Computed values

Zn4Te3Se (P-43m); r2SCAN+rVV10; calculated band gap 1.56 eV
CaPbAlTaO6 (R3); G0W0 with spin-orbit coupling; calculated band gap 4.84 eV
double perovskite barium zinc tungstate; HSE06 hybrid DFT; calculated band gap 4.51 eV
Ba₃In₂Te₄ (P-3m1); HSE06 hybrid DFT; calculated band gap 1.28 eV
NaLi₃TiTeSe₃ (P2₁); HSE06 hybrid DFT; calculated band gap 2.69 eV
zinc silicon nitride (P4₁2₁2); r2SCAN meta-GGA; calculated band gap 3.35 eV
Cs₂ZnSe₂ (I4/mmm); r2SCAN+rVV10; calculated band gap 2.29 eV
Tl₃Mg₂Nb₃O₁₄ (R-3m); r2SCAN meta-GGA; calculated band gap 1.09 eV
KNb₅O₈ (P4/m); r2SCAN meta-GGA; calculated band gap 0.00 eV
KTaO3 (Pm-3m); DD-RSH-CAM with spin-orbit coupling; calculated band gap 4.43 eV [experiment: band gap 3.5 eV (perovskite, approximate)]
Pt₃Sn₂ (Cmcm); r2SCAN meta-GGA; calculated band gap 0.00 eV
Co₃Ni₄ZnGa₄ (P4/mmm); r2SCAN meta-GGA; calculated band gap 0.00 eV
Cd₃Al₂F₁₂ (Ia-3d); HSE06 hybrid DFT; calculated band gap 6.77 eV
Sr₂Bi₂O₅ (Pnma); HSE06 hybrid DFT; calculated band gap 3.26 eV
ordered CdSe₀.₂₅S₀.₇₅ (I4/mmm); r2SCAN meta-GGA; calculated band gap 0.42 eV
NaCoMnO₄ (Pmmn); HSE06 hybrid DFT; calculated band gap 3.45 eV
K₄AgAsSe (R3m); r2SCAN+rVV10; calculated band gap 0.81 eV
YB3O6 (P-1); r2SCAN+rVV10; calculated band gap 6.11 eV
Mg7Zn8AlOF31 (Cmm2); HSE06 hybrid DFT; calculated band gap 5.48 eV
PtSnS₄ (P-3m1); HSE06 hybrid DFT; calculated band gap 1.60 eV
cubic antiperovskite Na₃OCl; GW (G0W0@r2SCAN); calculated band gap 4.81 eV
YBiTeO₆ (P2₁2₁2₁); HSE06 hybrid DFT; calculated band gap 4.40 eV
V3Ni13Cu2 (Cmmm); HSE06 hybrid DFT; calculated band gap 0.00 eV
Ag2PbO2 (C2/c); G0W0 with spin-orbit coupling; calculated band gap 2.05 eV